{"formula": "SrMg3GeN4", "sg": "Cm", "xc": "Boltzmann equation in r2SCAN", "share of the lattice thermal conductivity that is tunnelling between modes at 300 K by the Boltzmann equation in r2SCAN [%]": 2.00, "ratio of the best direction's lattice thermal conductivity to the worst's at 300 K by the Boltzmann equation in r2SCAN": 2.22, "lattice thermal conductivity in r2SCAN at 300 K in the worst direction [W/(m K)]": 5.84, "mean width of the phonons, as a share of their frequency, at 300 K by the Boltzmann equation in r2SCAN [%]": 1.20, "mean lattice thermal conductivity at 300 K by the Boltzmann equation in r2SCAN [W/(m K)]": 8.75}
{"formula": "Y₂TeS₂", "sg": "Immm, orthorhombic", "xc": "Boltzmann equation in r2SCAN", "share of the lattice thermal conductivity that is tunnelling between modes at 300 K by the Boltzmann equation in r2SCAN [%]": 1.77, "ratio of the best direction's lattice thermal conductivity to the worst's at 300 K by the Boltzmann equation in r2SCAN": 1.56, "lattice thermal conductivity in its worst direction at 300 K by the Boltzmann equation in r2SCAN [W/(m K)]": 3.91, "mean width of the phonons, as a share of their frequency, at 300 K by the Boltzmann equation in r2SCAN [%]": 3.88, "mean lattice thermal conductivity at 300 K by the Boltzmann equation in r2SCAN [W/(m K)]": 5.34}
{"formula": "Cu2CdSiTe2Se2", "sg": "Fmm2", "xc": "Boltzmann equation in r2SCAN+rVV10", "share of the lattice thermal conductivity that is tunnelling between modes at 300 K by the Boltzmann equation in r2SCAN [%]": 3.27, "ratio of the best direction's lattice thermal conductivity to the worst's at 300 K by the Boltzmann equation in r2SCAN": 1.23, "lattice thermal conductivity in its worst direction at 300 K by the Boltzmann equation in r2SCAN [W/(m K)]": 2.79, "mean width of the phonons, as a share of their frequency, at 300 K by the Boltzmann equation in r2SCAN [%]": 2.83, "mean lattice thermal conductivity at 300 K by the Boltzmann equation in r2SCAN [W/(m K)]": 3.19}
{"formula": "Zr₃N₄ (trizirconium tetranitride)", "sg": "Pnma, orthorhombic", "xc": "Boltzmann equation in r2SCAN", "share of the lattice thermal conductivity that is tunnelling between modes at 300 K by the Boltzmann equation in r2SCAN [%]": 12.72, "ratio of the best direction's lattice thermal conductivity to the worst's at 300 K by the Boltzmann equation in r2SCAN": 2.66, "lattice thermal conductivity in its worst direction at 300 K by the Boltzmann equation in r2SCAN [W/(m K)]": 3.04, "mean width of the phonons, as a share of their frequency, at 300 K by the Boltzmann equation in r2SCAN [%]": 2.31, "mean lattice thermal conductivity in r2SCAN at 300 K [W/(m K)]": 5.05}
{"formula": "SrBi₂Te₄", "sg": "R-3m, rhombohedral", "xc": "Boltzmann equation in r2SCAN+rVV10", "share of the lattice thermal conductivity that is tunnelling between modes at 300 K by the Boltzmann equation in r2SCAN [%]": 5.72, "ratio of the best direction's lattice thermal conductivity to the worst's at 300 K by the Boltzmann equation in r2SCAN": 2.88, "lattice thermal conductivity in its worst direction at 300 K by the Boltzmann equation in r2SCAN [W/(m K)]": 0.82, "mean width of the phonons, as a share of their frequency, at 300 K by the Boltzmann equation in r2SCAN [%]": 1.85, "mean lattice thermal conductivity at 300 K by the Boltzmann equation in r2SCAN [W/(m K)]": 1.86}
{"formula": "CuBe₂GaTe₄", "sg": "I-42m, tetragonal", "xc": "Boltzmann equation in r2SCAN", "share of the lattice thermal conductivity that is tunnelling between modes at 300 K by the Boltzmann equation in r2SCAN [%]": 0.39, "ratio of the best direction's lattice thermal conductivity to the worst's at 300 K by the Boltzmann equation in r2SCAN": 1.19, "lattice thermal conductivity in its worst direction at 300 K by the Boltzmann equation in r2SCAN [W/(m K)]": 17.51, "mean width of the phonons, as a share of their frequency, at 300 K by the Boltzmann equation in r2SCAN [%]": 0.73, "mean lattice thermal conductivity at 300 K by the Boltzmann equation in r2SCAN [W/(m K)]": 19.70}
{"formula": "LiNbO3-type zinc tin trioxide", "xc": "Boltzmann equation in r2SCAN", "share of the lattice thermal conductivity that is tunnelling between modes at 300 K by the Boltzmann equation in r2SCAN [%]": 5.09, "ratio of the best direction's lattice thermal conductivity to the worst's at 300 K by the Boltzmann equation in r2SCAN": 1.14, "lattice thermal conductivity in r2SCAN at 300 K in the worst direction [W/(m K)]": 7.70, "mean width of the phonons, as a share of their frequency, at 300 K by the Boltzmann equation in r2SCAN [%]": 2.31, "mean lattice thermal conductivity at 300 K by the Boltzmann equation in r2SCAN [W/(m K)]": 8.06}
{"formula": "stannite-type CuZn₂GaSe₄", "xc": "Boltzmann equation in r2SCAN", "share of the lattice thermal conductivity that is tunnelling between modes at 300 K by the Boltzmann equation in r2SCAN [%]": 1.84, "ratio of the best direction's lattice thermal conductivity to the worst's at 300 K by the Boltzmann equation in r2SCAN": 1.09, "lattice thermal conductivity in its worst direction at 300 K by the Boltzmann equation in r2SCAN [W/(m K)]": 9.21, "mean width of the phonons, as a share of their frequency, at 300 K by the Boltzmann equation in r2SCAN [%]": 1.37, "mean lattice thermal conductivity at 300 K by the Boltzmann equation in r2SCAN [W/(m K)]": 9.47}
{"formula": "SrTeO₄ (strontium tellurate)", "sg": "Pbcn, orthorhombic", "xc": "Boltzmann equation in r2SCAN", "share of the lattice thermal conductivity that is tunnelling between modes at 300 K by the Boltzmann equation in r2SCAN [%]": 7.14, "ratio of the best direction's lattice thermal conductivity to the worst's at 300 K by the Boltzmann equation in r2SCAN": 2.16, "lattice thermal conductivity in its worst direction at 300 K by the Boltzmann equation in r2SCAN [W/(m K)]": 1.81, "mean width of the phonons, as a share of their frequency, at 300 K by the Boltzmann equation in r2SCAN [%]": 1.84, "mean lattice thermal conductivity at 300 K by the Boltzmann equation in r2SCAN [W/(m K)]": 3.00, "mean lattice thermal conductivity in r2SCAN at 300 K in grains of 50 nm [W/(m K)]": 1.9}
{"formula": "Al2SnTe", "sg": "I-42d", "xc": "Boltzmann equation in r2SCAN+rVV10", "share of the lattice thermal conductivity that is tunnelling between modes at 300 K by the Boltzmann equation in r2SCAN [%]": 0.83, "ratio of the best direction's lattice thermal conductivity to the worst's at 300 K by the Boltzmann equation in r2SCAN": 1.16, "lattice thermal conductivity in its worst direction at 300 K by the Boltzmann equation in r2SCAN [W/(m K)]": 16.60, "mean width of the phonons, as a share of their frequency, at 300 K by the Boltzmann equation in r2SCAN [%]": 0.70, "mean lattice thermal conductivity at 300 K by the Boltzmann equation in r2SCAN [W/(m K)]": 18.36}
{"formula": "Cu₂ZrSe₃", "sg": "C2/m, monoclinic", "xc": "Boltzmann equation in r2SCAN+rVV10", "share of the lattice thermal conductivity that is tunnelling between modes at 300 K by the Boltzmann equation in r2SCAN [%]": 9.02, "ratio of the best direction's lattice thermal conductivity to the worst's at 300 K by the Boltzmann equation in r2SCAN": 1.98, "lattice thermal conductivity in its worst direction at 300 K by the Boltzmann equation in r2SCAN [W/(m K)]": 1.12, "mean width of the phonons, as a share of their frequency, at 300 K by the Boltzmann equation in r2SCAN [%]": 4.29, "mean lattice thermal conductivity at 300 K by the Boltzmann equation in r2SCAN [W/(m K)]": 1.72}
{"formula": "BaSbO2Cl", "sg": "Cmcm", "xc": "Boltzmann equation in r2SCAN", "share of the lattice thermal conductivity that is tunnelling between modes at 300 K by the Boltzmann equation in r2SCAN [%]": 3.57, "ratio of the best direction's lattice thermal conductivity to the worst's at 300 K by the Boltzmann equation in r2SCAN": 4.06, "lattice thermal conductivity in its worst direction at 300 K by the Boltzmann equation in r2SCAN [W/(m K)]": 1.80, "mean width of the phonons, as a share of their frequency, at 300 K by the Boltzmann equation in r2SCAN [%]": 2.36, "mean lattice thermal conductivity in r2SCAN at 300 K [W/(m K)]": 4.04}
{"formula": "CdBeS₂", "sg": "I-42d, tetragonal", "xc": "Boltzmann equation in r2SCAN", "share of the lattice thermal conductivity that is tunnelling between modes at 300 K by the Boltzmann equation in r2SCAN [%]": 1.00, "ratio of the best direction's lattice thermal conductivity to the worst's at 300 K by the Boltzmann equation in r2SCAN": 1.36, "lattice thermal conductivity in its worst direction at 300 K by the Boltzmann equation in r2SCAN [W/(m K)]": 7.29, "mean width of the phonons, as a share of their frequency, at 300 K by the Boltzmann equation in r2SCAN [%]": 1.20, "mean lattice thermal conductivity in r2SCAN at 300 K [W/(m K)]": 9.03}
{"formula": "In₃GaP₄", "sg": "P-43m, cubic", "xc": "Boltzmann equation in r2SCAN", "share of the lattice thermal conductivity that is tunnelling between modes at 300 K by the Boltzmann equation in r2SCAN [%]": 0.34, "ratio of the best direction's lattice thermal conductivity to the worst's at 300 K by the Boltzmann equation in r2SCAN": 1.00, "lattice thermal conductivity in its worst direction at 300 K by the Boltzmann equation in r2SCAN [W/(m K)]": 49.12, "mean width of the phonons, as a share of their frequency, in r2SCAN at 300 K [%]": 0.3, "mean lattice thermal conductivity in r2SCAN at 300 K [W/(m K)]": 49.12}
{"formula": "Cd₄TeSeS₂", "sg": "I-42m, tetragonal", "xc": "Boltzmann equation in r2SCAN+rVV10", "share of the lattice thermal conductivity that is tunnelling between modes at 300 K by the Boltzmann equation in r2SCAN [%]": 2.12, "ratio of the best direction's lattice thermal conductivity to the worst's at 300 K by the Boltzmann equation in r2SCAN": 1.12, "lattice thermal conductivity in its worst direction at 300 K by the Boltzmann equation in r2SCAN [W/(m K)]": 3.90, "mean width of the phonons, as a share of their frequency, at 300 K by the Boltzmann equation in r2SCAN [%]": 2.15, "mean lattice thermal conductivity in r2SCAN with dispersion forces at 300 K [W/(m K)]": 4.21}
{"formula": "K3Ge3N5", "sg": "P-1", "xc": "Boltzmann equation in r2SCAN", "share of the lattice thermal conductivity that is tunnelling between modes at 300 K by the Boltzmann equation in r2SCAN [%]": 8.93, "ratio of the best direction's lattice thermal conductivity to the worst's at 300 K by the Boltzmann equation in r2SCAN": 1.28, "lattice thermal conductivity in r2SCAN at 300 K in the worst direction [W/(m K)]": 3.39, "mean width of the phonons, as a share of their frequency, at 300 K by the Boltzmann equation in r2SCAN [%]": 1.71, "mean lattice thermal conductivity at 300 K by the Boltzmann equation in r2SCAN [W/(m K)]": 3.93}
{"formula": "AlSiTe₃", "sg": "P-31m, trigonal", "xc": "Boltzmann equation in r2SCAN+rVV10", "share of the lattice thermal conductivity that is tunnelling between modes at 300 K by the Boltzmann equation in r2SCAN [%]": 3.27, "ratio of the best direction's lattice thermal conductivity to the worst's at 300 K by the Boltzmann equation in r2SCAN": 5.80, "lattice thermal conductivity in its worst direction at 300 K by the Boltzmann equation in r2SCAN [W/(m K)]": 1.13, "mean width of the phonons, as a share of their frequency, at 300 K by the Boltzmann equation in r2SCAN [%]": 1.97, "mean lattice thermal conductivity in r2SCAN with dispersion forces at 300 K [W/(m K)]": 4.75}
{"formula": "BeGeAsP", "sg": "Cc, monoclinic", "xc": "Boltzmann equation in r2SCAN", "share of the lattice thermal conductivity that is tunnelling between modes at 300 K by the Boltzmann equation in r2SCAN [%]": 0.10, "ratio of the best direction's lattice thermal conductivity to the worst's at 300 K by the Boltzmann equation in r2SCAN": 1.10, "lattice thermal conductivity in its worst direction at 300 K by the Boltzmann equation in r2SCAN [W/(m K)]": 46.07, "mean width of the phonons, as a share of their frequency, at 300 K by the Boltzmann equation in r2SCAN [%]": 0.29, "mean lattice thermal conductivity at 300 K by the Boltzmann equation in r2SCAN [W/(m K)]": 47.66}
{"formula": "ZnBeO₂", "sg": "I-42d, tetragonal", "xc": "Boltzmann equation in r2SCAN", "share of the lattice thermal conductivity that is tunnelling between modes at 300 K by the Boltzmann equation in r2SCAN [%]": 1.00, "ratio of the best direction's lattice thermal conductivity to the worst's at 300 K by the Boltzmann equation in r2SCAN": 1.20, "lattice thermal conductivity in its worst direction at 300 K by the Boltzmann equation in r2SCAN [W/(m K)]": 23.44, "mean width of the phonons, as a share of their frequency, at 300 K by the Boltzmann equation in r2SCAN [%]": 0.90, "mean lattice thermal conductivity in r2SCAN at 300 K [W/(m K)]": 26.6}
{"formula": "ZrGeO4", "sg": "I41/a", "xc": "Boltzmann equation in r2SCAN", "share of the lattice thermal conductivity that is tunnelling between modes at 300 K by the Boltzmann equation in r2SCAN [%]": 2.93, "ratio of the best direction's lattice thermal conductivity to the worst's at 300 K by the Boltzmann equation in r2SCAN": 1.59, "lattice thermal conductivity in its worst direction at 300 K by the Boltzmann equation in r2SCAN [W/(m K)]": 9.52, "mean width of the phonons, as a share of their frequency, at 300 K by the Boltzmann equation in r2SCAN [%]": 1.10, "mean lattice thermal conductivity in r2SCAN at 300 K [W/(m K)]": 13.27}
{"formula": "Pb2EuI6", "sg": "R-3m", "xc": "Boltzmann equation in r2SCAN+rVV10", "share of the lattice thermal conductivity that is tunnelling between modes at 300 K by the Boltzmann equation in r2SCAN [%]": 9.17, "mean width of the phonons, as a share of their frequency, at 300 K by the Boltzmann equation in r2SCAN [%]": 4.34}
{"formula": "zinc aluminate spinel", "sg": "Fd-3m, cubic", "xc": "Boltzmann equation in r2SCAN", "share of the lattice thermal conductivity that is tunnelling between modes at 300 K by the Boltzmann equation in r2SCAN [%]": 3.31, "ratio of the best direction's lattice thermal conductivity to the worst's at 300 K by the Boltzmann equation in r2SCAN": 1.00, "lattice thermal conductivity in its worst direction at 300 K by the Boltzmann equation in r2SCAN [W/(m K)]": 29.18, "mean width of the phonons, as a share of their frequency, at 300 K by the Boltzmann equation in r2SCAN [%]": 0.79, "mean lattice thermal conductivity in r2SCAN at 300 K [W/(m K)]": 29.2, "experimental value": "thermal conductivity = 27.3 W/(m K) (ceramic, 97.0% dense, xenon flash)"}
{"formula": "Ba₂ZnS₃", "sg": "Pnma, orthorhombic", "xc": "Boltzmann equation in r2SCAN", "share of the lattice thermal conductivity that is tunnelling between modes at 300 K by the Boltzmann equation in r2SCAN [%]": 10.00, "ratio of the best direction's lattice thermal conductivity to the worst's at 300 K by the Boltzmann equation in r2SCAN": 1.64, "lattice thermal conductivity in its worst direction at 300 K by the Boltzmann equation in r2SCAN [W/(m K)]": 1.29, "mean width of the phonons, as a share of their frequency, at 300 K by the Boltzmann equation in r2SCAN [%]": 2.70, "mean lattice thermal conductivity in r2SCAN at 300 K [W/(m K)]": 1.6}
{"formula": "ilmenite-type zinc metagermanate", "sg": "R-3, rhombohedral", "xc": "Boltzmann equation in r2SCAN", "share of the lattice thermal conductivity that is tunnelling between modes at 300 K by the Boltzmann equation in r2SCAN [%]": 3.87, "ratio of the lattice thermal conductivity in r2SCAN at 300 K in the best direction to that in the worst": 1.49, "lattice thermal conductivity in r2SCAN at 300 K in the worst direction [W/(m K)]": 7.15, "mean width of the phonons, as a share of their frequency, in r2SCAN at 300 K [%]": 1.8, "mean lattice thermal conductivity at 300 K by the Boltzmann equation in r2SCAN [W/(m K)]": 9.49}
{"formula": "RhBO₃", "sg": "R-3c, rhombohedral", "xc": "Boltzmann equation in r2SCAN", "share of the lattice thermal conductivity that is tunnelling between modes at 300 K by the Boltzmann equation in r2SCAN [%]": 1.00, "ratio of the best direction's lattice thermal conductivity to the worst's at 300 K by the Boltzmann equation in r2SCAN": 1.13, "lattice thermal conductivity in its worst direction at 300 K by the Boltzmann equation in r2SCAN [W/(m K)]": 58.21, "mean width of the phonons, as a share of their frequency, at 300 K by the Boltzmann equation in r2SCAN [%]": 0.60, "mean lattice thermal conductivity in r2SCAN at 300 K [W/(m K)]": 63.1}
{"formula": "double perovskite Sr₂InNbO₆", "sg": "P2₁/c, monoclinic", "xc": "Boltzmann equation in r2SCAN", "share of the lattice thermal conductivity that is tunnelling between modes at 300 K by the Boltzmann equation in r2SCAN [%]": 14.00, "ratio of the best direction's lattice thermal conductivity to the worst's at 300 K by the Boltzmann equation in r2SCAN": 1.08, "lattice thermal conductivity in its worst direction at 300 K by the Boltzmann equation in r2SCAN [W/(m K)]": 3.50, "mean width of the phonons, as a share of their frequency, at 300 K by the Boltzmann equation in r2SCAN [%]": 3.10, "mean lattice thermal conductivity in r2SCAN at 300 K [W/(m K)]": 3.64}
{"formula": "rock-salt CaTe", "sg": "Fm-3m", "xc": "Boltzmann equation in r2SCAN+rVV10", "share of the lattice thermal conductivity that is tunnelling between modes at 300 K by the Boltzmann equation in r2SCAN [%]": 0.46, "ratio of the best direction's lattice thermal conductivity to the worst's at 300 K by the Boltzmann equation in r2SCAN": 1.00, "lattice thermal conductivity in its worst direction at 300 K by the Boltzmann equation in r2SCAN [W/(m K)]": 11.62, "mean width of the phonons, as a share of their frequency, at 300 K by the Boltzmann equation in r2SCAN [%]": 1.23, "mean lattice thermal conductivity in r2SCAN with dispersion forces at 300 K [W/(m K)]": 11.62}
{"formula": "Cd₄TeSe₃", "sg": "Pmm2, orthorhombic", "xc": "Boltzmann equation in r2SCAN+rVV10", "share of the lattice thermal conductivity that is tunnelling between modes at 300 K by the Boltzmann equation in r2SCAN [%]": 3.14, "ratio of the best direction's lattice thermal conductivity to the worst's at 300 K by the Boltzmann equation in r2SCAN": 1.12, "lattice thermal conductivity in its worst direction at 300 K by the Boltzmann equation in r2SCAN [W/(m K)]": 3.48, "mean width of the phonons, as a share of their frequency, at 300 K by the Boltzmann equation in r2SCAN [%]": 2.98, "mean lattice thermal conductivity in r2SCAN with dispersion forces at 300 K [W/(m K)]": 3.76}
{"formula": "chalcopyrite ZnSiP2", "sg": "I-42d", "xc": "Boltzmann equation in r2SCAN+rVV10", "share of the lattice thermal conductivity that is tunnelling between modes at 300 K by the Boltzmann equation in r2SCAN [%]": 0.55, "ratio of the best direction's lattice thermal conductivity to the worst's at 300 K by the Boltzmann equation in r2SCAN": 1.00, "lattice thermal conductivity in its worst direction at 300 K by the Boltzmann equation in r2SCAN [W/(m K)]": 28.69, "mean width of the phonons, as a share of their frequency, at 300 K by the Boltzmann equation in r2SCAN [%]": 0.63, "mean lattice thermal conductivity in r2SCAN with dispersion forces at 300 K [W/(m K)]": 28.8}
{"formula": "Ca₆ZrO₈", "sg": "Fm-3m, cubic", "xc": "Boltzmann equation in r2SCAN", "share of the lattice thermal conductivity that is tunnelling between modes at 300 K by the Boltzmann equation in r2SCAN [%]": 5.56, "ratio of the best direction's lattice thermal conductivity to the worst's at 300 K by the Boltzmann equation in r2SCAN": 1.00, "lattice thermal conductivity in r2SCAN at 300 K in the worst direction [W/(m K)]": 7.50, "mean width of the phonons, as a share of their frequency, at 300 K by the Boltzmann equation in r2SCAN [%]": 1.94, "mean lattice thermal conductivity at 300 K by the Boltzmann equation in r2SCAN [W/(m K)]": 7.47}
{"formula": "TiSi₂O₆", "sg": "C2/c, monoclinic", "xc": "Boltzmann equation in r2SCAN", "share of the lattice thermal conductivity that is tunnelling between modes at 300 K by the Boltzmann equation in r2SCAN [%]": 4.52, "mean width of the phonons, as a share of their frequency, at 300 K by the Boltzmann equation in r2SCAN [%]": 1.21, "mean lattice thermal conductivity in r2SCAN at 300 K [W/(m K)]": 10.2}
{"formula": "Mg2Sn2AsP3", "sg": "C2", "xc": "Boltzmann equation in r2SCAN+rVV10", "share of the lattice thermal conductivity that is tunnelling between modes at 300 K by the Boltzmann equation in r2SCAN [%]": 0.51, "ratio of the best direction's lattice thermal conductivity to the worst's at 300 K by the Boltzmann equation in r2SCAN": 1.26, "lattice thermal conductivity in its worst direction at 300 K by the Boltzmann equation in r2SCAN [W/(m K)]": 12.76, "mean width of the phonons, as a share of their frequency, at 300 K by the Boltzmann equation in r2SCAN [%]": 0.81, "mean lattice thermal conductivity in r2SCAN with dispersion forces at 300 K [W/(m K)]": 14.25}